Relaxed structures from a DFT study of Mn on Ta's site in Ta2O5 (C2/c)

They can include metastable forms and reference structures, such as a clean host or a free molecule. Learned potentials proposed many of the starting structures, and made any amorphous part.

A periodic cell (MnO50Ta19, charge +2), relaxed in DD-RSH-CAM with forces of up to 0.34 eV/Å left:
70
Lattice="6.4114 -7.3006 0.0282 -7.7548 -2.4335 5.341 -5.068 -7.3006 -5.3974" pbc="T T T"
O -3.021 -6.971 -4.26
O 0.907 -14.008 -4.172
Ta -1.013 -13.315 -4.186
Mn -4.118 -5.903 -4.224
Ta -3.601 -10.807 -3.952
O -1.746 -10.066 -3.403
O -1.81 -14.925 -3.326
O 2.303 -12.225 -2.978
O -4.256 -9.414 -2.838
O -0.804 -12.427 -2.621
O -7.247 -9.98 -2.621
O -0.805 -7.638 -2.633
O -3.266 -11.788 -2.059
O 3.176 -9.511 -2.027
O -3.238 -7.054 -1.697
Ta -1.498 -6.175 -1.555
Ta -7.873 -8.526 -1.46
O -6.059 -12.715 -1.383
Ta -1.357 -10.928 -1.431
O 0.451 -10.364 -1.423
Ta -4.22 -13.21 -1.281
O -6.102 -7.901 -1.319
Ta 2.077 -6.083 -1.31
O 0.337 -5.502 -1.289
Ta -4.296 -8.521 -1.219
Ta 2.232 -10.896 -1.035
O -2.569 -14.318 -0.666
O -8.915 -11.785 -0.7
O -2.4 -9.44 -0.651
O 3.949 -6.978 -0.671
O -2.444 -4.545 -0.638
O -5.316 -14.825 -0.164
O -4.895 -5.224 -0.227
O -4.89 -10.081 -0.139
O 1.505 -7.557 -0.08
O 1.495 -2.545 -0.092
O -1.42 -11.942 0.042
O -7.95 -14.302 0.063
O -8.025 -9.527 0.096
O -1.475 -2.192 0.111
O -1.391 -7.034 0.186
O -3.939 -12.584 0.641
O -3.999 -2.784 0.619
O -3.959 -7.728 0.721
O 2.401 -5.165 0.669
Ta -8.306 -11.099 1.19
Ta -2.032 -8.472 1.177
Ta -2.02 -3.689 1.244
O -6.626 -11.747 1.326
O -6.702 -6.784 1.271
Ta -4.931 -6.171 1.348
Ta -8.489 -6.113 1.256
O -0.304 -9.242 1.358
O -0.273 -4.304 1.386
Ta -4.817 -10.94 1.462
Ta 1.402 -8.433 1.494
O -3.125 -10.084 2.035
O -3.135 -5.196 2.003
O -9.282 -7.532 2.164
O -5.666 -4.609 2.388
O -5.672 -9.544 2.522
O 0.768 -7.032 2.636
O -8.459 -5.026 2.729
O -2.134 -7.589 2.82
O -4.658 -6.958 3.315
O -4.652 -2.119 3.34
Ta -2.709 -10.916 3.936
Ta -2.763 -6.123 3.856
Ta -5.59 -3.717 3.903
O -0.947 -10.268 4.06

A periodic cell (MnO50Ta19, charge +2), relaxed in DD-RSH-CAM with forces of up to 0.24 eV/Å left:
70
Lattice="6.4114 -7.3006 0.0282 -7.7548 -2.4335 5.341 -5.068 -7.3006 -5.3974" pbc="T T T"
Ta -0.647 -13.419 -4.14
Ta -3.563 -10.942 -3.994
O -5.296 -6.642 -3.977
Mn -3.566 -6.042 -3.753
O -1.779 -10.063 -3.375
O -1.773 -14.926 -3.327
O 2.148 -11.847 -2.926
O -4.268 -9.472 -2.834
O -0.803 -12.397 -2.611
O -7.219 -10.012 -2.592
O -0.81 -7.559 -2.602
O -3.334 -6.91 -2.076
O -3.292 -11.815 -2.038
O 3.132 -9.456 -2.006
Ta -1.409 -10.95 -1.454
Ta -7.86 -8.528 -1.507
Ta -1.443 -6.091 -1.467
O 0.379 -10.309 -1.351
O 0.333 -5.425 -1.364
O -6.073 -12.779 -1.316
Ta -4.287 -8.52 -1.301
O -6.1 -7.894 -1.34
Ta -4.252 -13.258 -1.248
Ta 2.12 -6.06 -1.22
Ta 2.155 -10.835 -1.009
O -2.572 -14.311 -0.668
O -8.889 -11.835 -0.718
O -2.457 -9.41 -0.713
O -2.463 -4.526 -0.667
O 3.986 -6.986 -0.626
O -4.938 -5.163 -0.191
O -4.927 -14.993 -0.055
O -4.939 -10.001 -0.144
O 1.48 -7.538 -0.089
O 1.482 -2.604 -0.09
O -7.882 -14.356 0.054
O -1.497 -11.947 0.075
O -8.051 -9.487 0.08
O -1.496 -7.054 0.072
O -1.477 -2.201 0.117
O -3.96 -7.652 0.631
O -3.971 -12.516 0.652
O -10.435 -9.989 0.674
O 2.461 -5.17 0.654
O -3.982 -2.749 0.667
Ta -8.444 -11.008 1.218
Ta -2.114 -8.539 1.224
Ta -8.538 -6.105 1.204
O -6.712 -11.634 1.325
O -0.332 -9.169 1.329
O -6.762 -6.773 1.275
Ta -2.039 -3.706 1.263
Ta -4.928 -10.916 1.427
Ta -4.967 -6.146 1.365
O -0.289 -4.335 1.365
Ta 1.404 -8.412 1.509
O -3.12 -10.085 1.998
O -9.645 -7.632 1.975
O -3.133 -5.195 1.984
O -5.647 -4.63 2.471
O -5.596 -9.495 2.58
O 0.758 -7.011 2.618
O -8.561 -5.151 2.748
O -2.154 -7.551 2.756
O -4.638 -6.963 3.309
O -4.655 -2.111 3.317
Ta -2.775 -10.963 3.935
Ta -2.808 -6.088 3.897
O -1.008 -10.315 3.99
Ta -5.635 -3.674 3.984

A periodic cell (MnO50Ta19, charge +1, net moment 3 μB), relaxed in DD-RSH-CAM with forces of up to 0.28 eV/Å left:
70
Lattice="6.4114 -7.3006 0.0282 -7.7548 -2.4335 5.341 -5.068 -7.3006 -5.3974" pbc="T T T"
Ta -0.654 -13.414 -4.127
Ta -3.605 -10.961 -3.984
O -5.299 -6.654 -3.98
Mn -3.617 -5.975 -3.691
O -1.781 -10.056 -3.371
O -1.759 -14.932 -3.341
O 2.131 -11.891 -2.792
O -4.269 -9.48 -2.819
O -0.81 -12.395 -2.606
O -7.222 -10.011 -2.6
O -0.801 -7.56 -2.601
O -3.309 -11.825 -2.055
O -3.333 -6.916 -2.059
O 3.145 -9.404 -1.991
Ta -1.407 -10.938 -1.453
Ta -7.863 -8.533 -1.508
Ta -1.43 -6.083 -1.473
O 0.344 -5.42 -1.362
Ta -4.24 -13.302 -1.29
O -6.063 -12.796 -1.326
O 0.352 -10.275 -1.324
Ta -4.292 -8.512 -1.291
O -6.099 -7.888 -1.342
Ta 2.143 -10.929 -1.216
Ta 2.131 -6.061 -1.222
O -2.565 -14.323 -0.664
O -8.871 -11.839 -0.714
O -2.464 -9.406 -0.709
O -2.449 -4.534 -0.683
O 3.987 -6.971 -0.629
O -4.946 -9.993 -0.137
O 1.483 -7.535 -0.094
O -4.937 -5.13 -0.141
O 1.482 -2.592 -0.071
O -4.95 -14.958 -0.01
O -7.875 -14.353 0.061
O -1.503 -11.955 0.062
O -8.022 -9.493 0.072
O -1.487 -7.054 0.066
O -1.457 -2.179 0.113
O -3.962 -12.504 0.647
O -3.959 -7.643 0.636
O -3.948 -2.76 0.647
O -10.414 -10.003 0.658
O 2.454 -5.165 0.66
Ta -8.454 -11.013 1.219
Ta -2.108 -8.528 1.219
Ta -8.558 -6.111 1.21
Ta -2.113 -3.679 1.23
O -6.708 -11.634 1.335
O -0.324 -9.172 1.317
O -6.771 -6.764 1.278
O -0.325 -4.308 1.331
Ta -4.917 -10.927 1.421
Ta 1.45 -8.504 1.443
Ta -4.977 -6.128 1.381
O -3.117 -10.072 1.986
O -9.617 -7.654 1.974
O -3.136 -5.198 1.992
O -5.652 -4.637 2.508
O -5.593 -9.485 2.575
O 0.797 -7.064 2.617
O -8.565 -5.143 2.745
O -2.148 -7.551 2.755
O -4.627 -6.965 3.325
O -4.64 -2.121 3.319
Ta -2.793 -10.954 3.934
Ta -2.805 -6.084 3.907
O -1.013 -10.299 3.974
Ta -5.652 -3.654 4.011

A periodic cell (MnO50Ta19, net moment 2 μB), relaxed in DD-RSH-CAM with forces of up to 0.14 eV/Å left:
70
Lattice="6.4114 -7.3006 0.0282 -7.7548 -2.4335 5.341 -5.068 -7.3006 -5.3974" pbc="T T T"
Ta -0.627 -13.434 -4.122
Ta -3.607 -10.958 -3.99
O -5.282 -6.693 -4.006
Mn -3.538 -6.089 -3.758
O -1.752 -14.928 -3.368
O -1.799 -10.057 -3.368
O 2.177 -11.965 -2.806
O -4.276 -9.496 -2.801
O -0.797 -12.405 -2.605
O -7.21 -9.998 -2.615
O -0.796 -7.551 -2.577
O -3.297 -6.947 -2.07
O -3.306 -11.838 -2.049
O 3.12 -9.419 -2.015
Ta -1.409 -10.932 -1.469
Ta -7.846 -8.526 -1.508
Ta -1.429 -6.081 -1.456
O -6.08 -7.849 -1.38
Ta -4.234 -13.314 -1.295
O -6.06 -12.799 -1.312
Ta 2.146 -10.984 -1.268
O 0.358 -10.301 -1.346
Ta -4.294 -8.508 -1.281
O 0.346 -5.415 -1.347
Ta 2.131 -6.06 -1.204
O -2.553 -14.315 -0.669
O -8.871 -11.833 -0.705
O -2.454 -9.403 -0.702
O -2.452 -4.535 -0.69
O 3.986 -6.969 -0.631
O -4.956 -15 -0.056
O -4.946 -9.979 -0.128
O 1.48 -7.54 -0.09
O -4.939 -5.12 -0.12
O 1.45 -2.666 -0.113
O -7.873 -14.358 0.067
O -1.514 -11.95 0.051
O -7.875 -9.462 0.057
O -1.488 -7.043 0.081
O -1.473 -2.182 0.086
O -10.373 -10.031 0.628
O -3.955 -2.764 0.638
O -3.988 -12.513 0.651
O -3.964 -7.618 0.65
O 2.453 -5.174 0.67
Ta -8.591 -10.916 1.192
Ta -2.141 -8.524 1.235
Ta -8.568 -6.107 1.203
Ta -2.12 -3.668 1.224
O -6.78 -11.578 1.301
O -0.338 -9.157 1.321
O -6.771 -6.729 1.301
O -0.338 -4.306 1.338
Ta -5.008 -10.947 1.417
Ta 1.45 -8.53 1.44
Ta -4.989 -6.07 1.437
O -3.131 -10.065 1.995
O -9.579 -7.667 1.964
O -3.119 -5.19 2.003
O -5.595 -9.485 2.59
O 0.801 -7.065 2.611
O -5.604 -4.606 2.591
O -8.576 -5.136 2.739
O -2.151 -7.544 2.769
O -4.62 -6.967 3.342
O -4.624 -2.098 3.323
Ta -2.812 -10.948 3.908
Ta -2.805 -6.071 3.928
O -1.032 -10.286 3.989
Ta -5.665 -3.587 4.132

A periodic cell (MnO50Ta19, charge -1, net moment 3 μB), relaxed in DD-RSH-CAM with forces of up to 0.25 eV/Å left:
70
Lattice="6.4114 -7.3006 0.0282 -7.7548 -2.4335 5.341 -5.068 -7.3006 -5.3974" pbc="T T T"
Ta -0.618 -13.435 -4.14
O -5.276 -6.682 -4.05
Ta -3.62 -11.006 -3.934
Mn -3.534 -6.019 -3.856
O -1.745 -14.938 -3.382
O -1.801 -10.062 -3.365
O 2.179 -11.942 -2.817
O -4.28 -9.511 -2.787
O -0.784 -12.428 -2.611
O -7.203 -9.993 -2.631
O -0.795 -7.55 -2.586
O -3.288 -6.944 -2.08
O -3.289 -11.877 -2.02
O 3.115 -9.411 -2.011
Ta -1.475 -10.988 -1.471
Ta -7.85 -8.511 -1.49
Ta -1.464 -6.078 -1.471
O -6.089 -12.736 -1.36
O 0.325 -10.332 -1.373
O -6.069 -7.85 -1.391
O 0.331 -5.428 -1.356
Ta 2.11 -10.972 -1.283
Ta -4.277 -8.481 -1.297
Ta -4.338 -13.484 -1.174
Ta 2.117 -6.06 -1.204
O -2.431 -14.277 -0.678
O -8.871 -11.835 -0.706
O -2.459 -9.402 -0.696
O -2.461 -4.536 -0.699
O 3.984 -6.969 -0.641
O -4.944 -9.952 -0.116
O 1.478 -7.549 -0.088
O -4.943 -5.119 -0.123
O 1.467 -2.676 -0.061
O -4.926 -14.874 -0.043
O -7.89 -14.348 0.058
O -1.478 -11.92 0.101
O -7.866 -9.474 0.055
O -1.491 -7.042 0.071
O -1.478 -2.178 0.086
O -10.362 -10.028 0.615
O -3.963 -2.769 0.636
O -3.961 -12.482 0.664
O -3.96 -7.61 0.651
O 2.446 -5.192 0.669
Ta -8.593 -10.928 1.197
Ta -2.132 -8.526 1.225
Ta -8.546 -6.101 1.199
Ta -2.131 -3.658 1.222
O -6.775 -11.578 1.296
O -0.336 -9.156 1.325
O -6.758 -6.737 1.32
O -0.351 -4.317 1.322
Ta -5.002 -10.938 1.404
Ta -4.981 -6.065 1.439
Ta 1.458 -8.522 1.456
O -9.563 -7.649 1.945
O -3.125 -10.059 1.996
O -3.132 -5.189 1.998
O -5.595 -9.486 2.593
O 0.803 -7.088 2.624
O -5.607 -4.617 2.606
O -2.15 -7.538 2.759
O -8.567 -5.138 2.75
O -4.629 -6.973 3.339
O -4.616 -2.112 3.332
Ta -2.815 -10.955 3.902
Ta -2.801 -6.063 3.922
O -1.033 -10.296 4
Ta -5.668 -3.606 4.162

A periodic cell (MnO50Ta19, charge -2, net moment 4 μB), relaxed in DD-RSH-CAM with forces of up to 0.17 eV/Å left:
70
Lattice="6.4114 -7.3006 0.0282 -7.7548 -2.4335 5.341 -5.068 -7.3006 -5.3974" pbc="T T T"
Ta -0.674 -13.449 -4.136
O -5.426 -6.782 -4.05
Ta -3.633 -11.014 -3.925
Mn -3.562 -6.078 -3.875
O -1.783 -14.946 -3.36
O -1.799 -10.073 -3.379
O 2.119 -11.834 -2.783
O -4.285 -9.493 -2.801
O -0.791 -12.425 -2.59
O -7.191 -9.991 -2.619
O -0.802 -7.553 -2.597
O -3.301 -6.937 -2.093
O -3.294 -11.858 -2.034
O 3.137 -9.369 -2.002
Ta -1.473 -10.995 -1.477
Ta -7.852 -8.518 -1.476
Ta -1.47 -6.053 -1.494
O -6.085 -12.735 -1.357
O -6.072 -7.853 -1.374
Ta 2.091 -10.928 -1.281
O 0.297 -10.28 -1.346
Ta -4.278 -8.477 -1.301
O 0.328 -5.428 -1.347
Ta -4.348 -13.509 -1.152
Ta 2.108 -6.063 -1.218
O -2.421 -14.274 -0.665
O -8.841 -11.868 -0.731
O -2.47 -9.391 -0.705
O 3.957 -6.965 -0.654
O -2.464 -4.524 -0.69
O -4.927 -14.896 -0.086
O -4.935 -9.953 -0.118
O 1.476 -7.558 -0.093
O -4.946 -5.097 -0.118
O 1.46 -2.705 -0.077
O -7.894 -14.36 0.06
O -1.47 -11.899 0.105
O -7.841 -9.486 0.061
O -1.493 -7.039 0.056
O -1.475 -2.174 0.084
O -10.277 -10.147 0.562
O -3.955 -7.607 0.638
O -3.95 -12.487 0.668
O 2.408 -5.194 0.656
O -3.949 -2.747 0.693
Ta -8.579 -10.955 1.197
Ta -2.123 -8.523 1.201
Ta -8.527 -6.092 1.219
Ta -2.14 -3.651 1.227
O -6.745 -11.598 1.286
O -0.339 -9.162 1.33
O -6.739 -6.732 1.317
O -0.359 -4.315 1.327
Ta -4.99 -10.942 1.406
Ta -4.97 -6.059 1.426
Ta 1.451 -8.513 1.469
O -3.12 -10.044 1.995
O -9.464 -7.59 2
O -3.117 -5.196 1.992
O -5.611 -9.483 2.575
O 0.796 -7.073 2.616
O -5.585 -4.628 2.595
O -2.14 -7.546 2.747
O -8.537 -5.094 2.754
O -4.624 -6.986 3.332
O -4.614 -2.115 3.346
Ta -2.799 -10.935 3.91
Ta -2.786 -6.086 3.923
O -1.01 -10.285 4.014
Ta -5.654 -3.63 4.172

A periodic cell (MnO50Ta19, charge -3, net moment 5 μB), relaxed in DD-RSH-CAM with forces of up to 0.24 eV/Å left:
70
Lattice="6.4114 -7.3006 0.0282 -7.7548 -2.4335 5.341 -5.068 -7.3006 -5.3974" pbc="T T T"
Ta -0.713 -13.446 -4.141
O -5.544 -6.899 -4.045
Ta -3.633 -10.994 -3.923
Mn -3.63 -6.139 -3.924
O -1.802 -14.948 -3.35
O -1.777 -10.062 -3.395
O 2.092 -11.823 -2.769
O -4.271 -9.461 -2.813
O -0.78 -12.424 -2.58
O -7.188 -9.979 -2.613
O -0.802 -7.554 -2.595
O -3.258 -11.789 -2.075
O 3.145 -9.373 -1.999
O -3.259 -6.99 -1.888
Ta -1.462 -10.992 -1.478
Ta -7.851 -8.501 -1.474
Ta -1.495 -6.073 -1.471
O -6.101 -12.668 -1.396
Ta 2.091 -10.934 -1.272
O 0.306 -10.262 -1.337
Ta -4.275 -8.492 -1.273
O -6.073 -7.852 -1.345
O 0.324 -5.443 -1.33
Ta -4.369 -13.493 -1.199
Ta 2.094 -6.064 -1.224
O -2.423 -14.263 -0.673
O -8.827 -11.871 -0.749
O -2.459 -9.397 -0.678
O 3.945 -6.963 -0.666
O -2.462 -4.524 -0.674
O -4.979 -14.884 -0.318
O -4.926 -9.979 -0.105
O 1.486 -7.582 -0.117
O -4.941 -5.107 -0.111
O 1.466 -2.701 -0.095
O -7.88 -14.358 0.065
O -1.467 -11.894 0.099
O -7.837 -9.477 0.06
O -1.449 -7.032 0.112
O -1.476 -2.18 0.079
O -10.247 -10.191 0.538
O 2.388 -5.187 0.64
O -3.958 -12.506 0.657
O -3.956 -7.629 0.687
O -3.939 -2.744 0.713
Ta -8.568 -10.953 1.193
Ta -2.113 -8.519 1.207
Ta -8.542 -6.099 1.221
Ta -2.149 -3.645 1.237
O -6.735 -11.61 1.281
O -6.742 -6.728 1.317
O -0.356 -4.291 1.329
Ta -4.983 -10.959 1.423
O -0.336 -9.178 1.353
Ta -4.973 -6.071 1.434
Ta 1.442 -8.496 1.473
O -3.119 -10.048 2.005
O -9.415 -7.569 2.049
O -3.113 -5.2 1.991
O 0.817 -7 2.521
O -5.618 -9.485 2.563
O -5.576 -4.629 2.587
O -8.533 -5.072 2.743
O -2.135 -7.556 2.766
O -4.628 -6.985 3.336
O -4.619 -2.1 3.344
Ta -2.792 -10.927 3.915
Ta -2.769 -6.085 3.924
O -1.003 -10.284 4.019
Ta -5.643 -3.631 4.168

A periodic cell (MnO50Ta19, charge -4, net moment 4 μB), relaxed in DD-RSH-CAM with forces of up to 0.11 eV/Å left:
70
Lattice="6.4114 -7.3006 0.0282 -7.7548 -2.4335 5.341 -5.068 -7.3006 -5.3974" pbc="T T T"
Ta -0.712 -13.441 -4.149
O -5.54 -6.902 -4.053
Ta -3.625 -10.989 -3.925
Mn -3.633 -6.136 -3.92
O -1.806 -14.934 -3.357
O -1.768 -10.068 -3.394
O 2.086 -11.824 -2.768
O -4.263 -9.462 -2.808
O -0.771 -12.427 -2.582
O -7.196 -9.967 -2.622
O -0.808 -7.557 -2.582
O -3.254 -11.797 -2.061
O 3.144 -9.38 -1.997
O -3.266 -6.993 -1.886
Ta -1.463 -10.992 -1.483
Ta -7.844 -8.513 -1.487
Ta -1.501 -6.076 -1.474
O -6.095 -12.664 -1.387
O -6.073 -7.843 -1.352
Ta 2.094 -10.938 -1.264
O 0.304 -10.263 -1.335
Ta -4.279 -8.495 -1.265
O 0.326 -5.442 -1.331
Ta -4.365 -13.496 -1.196
Ta 2.091 -6.057 -1.213
O -2.431 -14.262 -0.673
O -8.824 -11.869 -0.749
O -2.449 -9.399 -0.678
O 3.951 -6.957 -0.664
O -2.487 -4.535 -0.677
O -4.988 -14.887 -0.313
O -4.928 -9.977 -0.103
O 1.489 -7.576 -0.117
O -4.95 -5.113 -0.11
O 1.464 -2.703 -0.103
O -7.875 -14.355 0.06
O -1.464 -11.896 0.097
O -7.835 -9.48 0.066
O -1.442 -7.027 0.119
O -1.482 -2.184 0.067
O -10.255 -10.184 0.546
O 2.405 -5.198 0.646
O -3.961 -12.504 0.656
O -3.945 -7.63 0.688
O -3.965 -2.746 0.714
Ta -8.571 -10.939 1.19
Ta -2.111 -8.515 1.207
Ta -8.542 -6.104 1.213
Ta -2.137 -3.647 1.214
O -6.734 -11.611 1.289
O -0.336 -9.176 1.348
O -6.744 -6.729 1.323
O -0.347 -4.292 1.338
Ta -4.987 -10.958 1.435
Ta -4.964 -6.069 1.442
Ta 1.449 -8.5 1.476
O -3.124 -10.046 1.998
O -9.419 -7.57 2.049
O -3.124 -5.206 1.994
O 0.806 -6.996 2.522
O -5.616 -9.485 2.565
O -5.583 -4.632 2.582
O -8.534 -5.07 2.731
O -2.123 -7.556 2.769
O -4.622 -6.985 3.341
O -4.622 -2.092 3.336
Ta -2.792 -10.918 3.905
Ta -2.768 -6.079 3.913
O -0.998 -10.297 4.023
Ta -5.636 -3.637 4.169

A periodic cell (MnO50Ta19, net moment 4 μB), relaxed in DD-RSH-CAM with forces of up to 0.23 eV/Å left:
70
Lattice="6.4114 -7.3006 0.0282 -7.7548 -2.4335 5.341 -5.068 -7.3006 -5.3974" pbc="T T T"
Ta -0.618 -13.434 -4.127
Ta -3.609 -10.961 -3.985
O -5.272 -6.693 -4.014
Mn -3.525 -6.112 -3.754
O -1.751 -14.93 -3.375
O -1.8 -10.051 -3.366
O 2.184 -11.972 -2.811
O -4.283 -9.501 -2.795
O -0.798 -12.413 -2.604
O -7.21 -9.995 -2.618
O -0.793 -7.55 -2.577
O -3.294 -6.953 -2.076
O -3.298 -11.837 -2.046
O 3.118 -9.422 -2.015
Ta -1.423 -10.944 -1.47
Ta -7.849 -8.521 -1.505
Ta -1.425 -6.074 -1.455
O 0.354 -10.311 -1.359
O -6.081 -7.849 -1.381
Ta -4.248 -13.326 -1.292
O -6.064 -12.797 -1.313
Ta 2.138 -10.99 -1.28
Ta -4.295 -8.512 -1.278
O 0.349 -5.412 -1.343
Ta 2.134 -6.06 -1.201
O -2.546 -14.316 -0.673
O -8.876 -11.826 -0.702
O -2.459 -9.403 -0.697
O -2.449 -4.539 -0.689
O 3.988 -6.968 -0.63
O -4.94 -14.973 -0.074
O -4.953 -9.978 -0.127
O 1.48 -7.54 -0.092
O -4.941 -5.121 -0.122
O 1.455 -2.654 -0.1
O -7.879 -14.354 0.068
O -1.511 -11.948 0.058
O -7.877 -9.468 0.055
O -1.492 -7.046 0.079
O -1.473 -2.18 0.089
O -10.386 -10.003 0.637
O -3.956 -2.767 0.633
O -3.984 -12.507 0.651
O -3.97 -7.613 0.651
O 2.452 -5.173 0.672
Ta -8.574 -10.923 1.197
Ta -2.135 -8.524 1.234
Ta -8.571 -6.112 1.202
Ta -2.123 -3.663 1.223
O -6.779 -11.576 1.311
O -0.336 -9.155 1.324
O -6.773 -6.729 1.304
O -0.338 -4.307 1.335
Ta -4.997 -10.944 1.417
Ta 1.458 -8.531 1.438
Ta -4.989 -6.069 1.436
O -3.135 -10.066 1.992
O -9.573 -7.675 1.967
O -3.126 -5.188 2.005
O -5.594 -9.485 2.592
O 0.804 -7.059 2.606
O -5.611 -4.604 2.596
O -8.577 -5.142 2.74
O -2.156 -7.541 2.768
O -4.619 -6.964 3.347
O -4.622 -2.096 3.318
Ta -2.813 -10.953 3.908
Ta -2.814 -6.07 3.927
O -1.036 -10.287 3.986
Ta -5.665 -3.587 4.133

A periodic cell (MnO50Ta19, charge +1, net moment 1 μB), relaxed in DD-RSH-CAM with forces of up to 0.18 eV/Å left:
70
Lattice="6.4114 -7.3006 0.0282 -7.7548 -2.4335 5.341 -5.068 -7.3006 -5.3974" pbc="T T T"
Ta -0.649 -13.414 -4.128
Ta -3.605 -10.961 -3.981
O -5.3 -6.654 -3.978
Mn -3.601 -5.986 -3.696
O -1.782 -10.057 -3.371
O -1.759 -14.934 -3.339
O 2.141 -11.891 -2.8
O -4.266 -9.472 -2.822
O -0.813 -12.395 -2.604
O -7.223 -10.012 -2.597
O -0.805 -7.563 -2.601
O -3.311 -11.826 -2.051
O -3.328 -6.915 -2.067
O 3.145 -9.404 -1.996
Ta -7.868 -8.537 -1.505
Ta -1.43 -6.083 -1.476
Ta -1.406 -10.94 -1.449
O 0.341 -5.418 -1.363
Ta -4.241 -13.308 -1.292
O -6.064 -12.797 -1.322
O 0.353 -10.281 -1.324
Ta -4.291 -8.51 -1.293
O -6.103 -7.893 -1.339
Ta 2.145 -10.938 -1.228
Ta 2.129 -6.059 -1.222
O -2.568 -14.324 -0.665
O -8.88 -11.835 -0.708
O -2.463 -9.403 -0.705
O -2.447 -4.533 -0.683
O 3.987 -6.968 -0.629
O -4.944 -9.993 -0.141
O 1.482 -7.538 -0.096
O -4.934 -5.133 -0.143
O 1.484 -2.59 -0.069
O -4.955 -14.964 -0.02
O -7.875 -14.35 0.062
O -1.497 -11.952 0.065
O -8.039 -9.498 0.078
O -1.488 -7.054 0.068
O -1.456 -2.175 0.115
O -3.962 -12.509 0.647
O -3.958 -7.641 0.633
O -3.949 -2.762 0.641
O -10.428 -9.979 0.668
O 2.451 -5.164 0.661
Ta -8.447 -11.02 1.223
Ta -2.102 -8.526 1.219
Ta -8.554 -6.107 1.21
Ta -2.116 -3.676 1.23
O -6.707 -11.629 1.341
O -0.326 -9.172 1.322
O -6.767 -6.763 1.28
O -0.329 -4.304 1.333
Ta -4.909 -10.921 1.421
Ta 1.452 -8.507 1.438
Ta -4.974 -6.133 1.378
O -3.119 -10.07 1.985
O -9.608 -7.652 1.971
O -3.138 -5.197 1.994
O -5.652 -4.638 2.507
O -5.594 -9.481 2.573
O 0.797 -7.064 2.613
O -8.562 -5.14 2.745
O -2.15 -7.55 2.76
O -4.63 -6.965 3.324
O -4.646 -2.122 3.321
Ta -2.793 -10.952 3.937
Ta -2.805 -6.084 3.907
O -1.013 -10.298 3.979
Ta -5.651 -3.661 4.007

A periodic cell (MnO50Ta19, charge +2), relaxed in HSE06 with forces of up to 0.18 eV/Å left:
70
Lattice="6.4114 -7.3006 0.0282 -7.7548 -2.4335 5.341 -5.068 -7.3006 -5.3974" pbc="T T T"
Ta -0.645 -13.426 -4.139
Ta -3.57 -10.954 -3.999
O -5.286 -6.674 -3.977
Mn -3.563 -6.043 -3.768
O -1.784 -10.072 -3.379
O -1.769 -14.935 -3.34
O 2.139 -11.85 -2.937
O -4.284 -9.465 -2.854
O -0.782 -12.408 -2.593
O -7.204 -10.021 -2.574
O -0.795 -7.568 -2.581
O -3.33 -6.905 -2.077
O -3.291 -11.81 -2.029
O 3.133 -9.447 -2.007
Ta -7.856 -8.52 -1.506
Ta -1.438 -6.086 -1.461
Ta -1.407 -10.949 -1.448
O 0.379 -10.278 -1.354
O 0.333 -5.392 -1.362
Ta -4.258 -13.263 -1.251
O -6.078 -12.746 -1.315
Ta -4.292 -8.516 -1.31
O -6.099 -7.859 -1.342
Ta 2.115 -6.055 -1.223
Ta 2.157 -10.837 -1.024
O -2.568 -14.308 -0.672
O -8.894 -11.823 -0.722
O -2.459 -9.402 -0.72
O -2.459 -4.524 -0.669
O 3.983 -6.978 -0.637
O -4.958 -10.008 -0.165
O -4.952 -5.175 -0.21
O -4.933 -14.997 -0.07
O 1.465 -7.55 -0.11
O 1.465 -2.614 -0.107
O -7.862 -14.348 0.075
O -1.483 -11.939 0.095
O -8.039 -9.475 0.097
O -1.482 -7.045 0.091
O -1.462 -2.19 0.136
O -3.958 -7.658 0.637
O -3.973 -12.521 0.661
O -10.427 -9.99 0.677
O 2.464 -5.18 0.664
O -3.983 -2.759 0.67
Ta -8.447 -11.013 1.226
Ta -2.106 -8.544 1.231
Ta -8.535 -6.111 1.214
O -6.715 -11.662 1.326
O -0.33 -9.204 1.326
O -6.763 -6.807 1.277
Ta -2.037 -3.708 1.266
Ta -4.936 -10.916 1.418
Ta -4.976 -6.147 1.363
O -0.293 -4.369 1.369
Ta 1.401 -8.415 1.499
O -3.123 -10.092 1.991
O -9.639 -7.641 1.973
O -3.136 -5.203 1.98
O -5.663 -4.617 2.457
O -5.615 -9.483 2.56
O 0.743 -7.005 2.6
O -2.14 -7.557 2.775
O -8.547 -5.158 2.768
O -4.64 -6.956 3.317
O -4.651 -2.101 3.32
Ta -2.77 -10.955 3.944
Ta -2.811 -6.086 3.91
O -1.011 -10.276 3.995
Ta -5.644 -3.66 3.981
